DFT results

formula  functional  remark  harmonic-oscillator adsorption free energy at 10 Pa, 200 °C [eV]  harmonic-oscillator adsorption free energy at 10 Pa, 300 °C [eV]  harmonic-oscillator adsorption free energy at 10 Pa, 400 °C [eV]
AlF3 adsorbate on NiAl(100), Al-terminated  r2SCAN+rVV10//rev-vdW-DF2  the same calculation in rev-vdW-DF2 missed its lab check on binding energies  -1.85  -1.60  -1.35
CH2CHCHCH2 on Ir(100)  RPBE//rev-vdW-DF2  the same calculation in rev-vdW-DF2 missed its lab check on binding energies  -0.33  -0.04  0.24